Calculated properties

1. CaB2C6 (space group Cmmm): r²SCAN mass per unit volume 2.15 g cm⁻³, formation energy with respect to competing phases 26 meV per atom, cohesion energy 6.91 eV per atom, density of states at the Fermi level 0.00 per eV per atom
2. zincblende AlP (space group F-43m, #216): r2SCAN+rVV10 mass per unit volume 2.35 g cm⁻³, cohesion energy 4.37 eV per atom; vs expt.: density 2.4 g/cm³ (cubic, 300 K), cohesive energy 4.21 eV per atom (atomisation enthalpy)
3. Nb<sub>3</sub>Fe<sub>8</sub>Al (space group P3m1, #156): r²SCAN mass per unit volume 7.79 g cm⁻³, formation energy with respect to competing phases 42 meV per atom, cohesion energy 5.09 eV per atom, density of states at the Fermi level 0.76 per eV per atom
4. Cu<sub>2</sub>CdSn<sub>3</sub>S<sub>8</sub> (space group R-3m, #166): r²SCAN mass per unit volume 4.61 g cm⁻³, formation energy with respect to competing phases -6 meV per atom, cohesion energy 3.52 eV per atom
5. P<sub>2</sub>O<sub>5</sub> (space group Fdd2, #43): r²SCAN mass per unit volume 2.66 g cm⁻³, formation energy with respect to competing phases 7 meV per atom, cohesion energy 5.11 eV per atom; vs expt.: density 2.72 g/cm³ (O-form, orthorhombic); P4O10 (phase not stated): cohesive energy 6734.3 kJ/mol (enthalpy of atomisation at 298 K)
6. wolframite-type MgMoO4 (space group P2/c): r²SCAN mass per unit volume 4.70 g cm⁻³, formation energy with respect to competing phases -41 meV per atom, cohesion energy 5.59 eV per atom
7. HfSe<sub>2</sub>S (space group P-1, #2): r²SCAN mass per unit volume 6.60 g cm⁻³, cohesion energy 4.85 eV per atom
8. Zn<sub>2</sub>SnGeN<sub>4</sub> (space group Pmn2<sub>1</sub>, #31): r²SCAN mass per unit volume 6.36 g cm⁻³, formation energy with respect to competing phases 11 meV per atom, cohesion energy 3.86 eV per atom
9. beta-SrCN<sub>2</sub> (space group R-3m, #166): r²SCAN mass per unit volume 3.08 g cm⁻³, formation energy with respect to competing phases -415 meV per atom, cohesion energy 5.73 eV per atom
10. CaCu<sub>4</sub>In (space group F-43m, #216): PBEsol mass per unit volume 7.48 g cm⁻³, formation energy with respect to competing phases -2 meV per atom, density of states at the Fermi level 0.46 per eV per atom
11. SrSnP (space group P4/nmm, #129): r²SCAN mass per unit volume 4.58 g cm⁻³, formation energy with respect to competing phases -18 meV per atom, cohesion energy 3.69 eV per atom, density of states at the Fermi level 0.278 per eV per atom
12. MnCo<sub>5</sub>Ga<sub>4</sub> (space group P4/mmm, #123): r²SCAN mass per unit volume 8.92 g cm⁻³, formation energy with respect to competing phases 13 meV per atom, cohesion energy 4.02 eV per atom, density of states at the Fermi level 0.35 per eV per atom
13. BaPd<sub>2</sub>SnAs (space group P2<sub>1</sub>/m, #11): r²SCAN mass per unit volume 8.00 g cm⁻³, formation energy with respect to competing phases 41 meV per atom, cohesion energy 4.06 eV per atom, density of states at the Fermi level 0.51 per eV per atom
14. Pr<sub>3</sub>Pd<sub>4</sub>Ge<sub>4</sub> (space group Immm, #71): r²SCAN mass per unit volume 8.24 g cm⁻³, formation energy with respect to competing phases -2 meV per atom, density of states at the Fermi level 0.60 per eV per atom
15. Ta<sub>2</sub>Ni<sub>3</sub>S<sub>8</sub> (space group Pbam, #55): r2SCAN+rVV10 mass per unit volume 5.59 g cm⁻³, formation energy with respect to competing phases -30 meV per atom, cohesion energy 5.18 eV per atom
16. Ag2BeGeO4 (space group I-4): r²SCAN mass per unit volume 6.35 g cm⁻³, formation energy with respect to competing phases 23 meV per atom
17. DyTiSbO<sub>6</sub> (space group Pna2<sub>1</sub>, #33): r²SCAN mass per unit volume 6.76 g cm⁻³, formation energy with respect to competing phases -19 meV per atom
18. BaCu<sub>8</sub>Mg<sub>2</sub>V<sub>6</sub>O<sub>26</sub> (space group Pm, #6): r2SCAN+U mass per unit volume 4.44 g cm⁻³, formation energy with respect to competing phases 14 meV per atom
19. Cu<sub>2</sub>SiS<sub>3</sub> (space group Cmc2<sub>1</sub>, #36): r²SCAN mass per unit volume 3.99 g cm⁻³, formation energy with respect to competing phases 8 meV per atom, cohesion energy 4.10 eV per atom; vs expt.: density 3.81 g/cm³ (high-temperature form)
20. Cu<sub>2</sub>GeSeS<sub>2</sub> (space group Cc, #9): r2SCAN+rVV10 mass per unit volume 4.98 g cm⁻³, formation energy with respect to competing phases 2 meV per atom, cohesion energy 3.91 eV per atom
21. full-Heusler Co<sub>2</sub>CrAl: r²SCAN mass per unit volume 7.19 g cm⁻³, formation energy with respect to competing phases 74 meV per atom, cohesion energy 4.33 eV per atom, density of states at the Fermi level 0.53 per eV per atom
22. Mg<sub>5</sub>RhPb (space group P4/mmm, #123): r²SCAN mass per unit volume 4.85 g cm⁻³, formation energy with respect to competing phases 17 meV per atom, cohesion energy 2.66 eV per atom, density of states at the Fermi level 0.31 per eV per atom
23. Sc4AgCd3 (space group P4/mmm): r²SCAN mass per unit volume 6.08 g cm⁻³, formation energy with respect to competing phases 2 meV per atom, cohesion energy 3.08 eV per atom, density of states at the Fermi level 0.79 per eV per atom
24. Cs<sub>2</sub>PdAg<sub>2</sub> (space group Immm, #71): r²SCAN mass per unit volume 6.16 g cm⁻³, formation energy with respect to competing phases 89 meV per atom, cohesion energy 2.20 eV per atom, density of states at the Fermi level 0.32 per eV per atom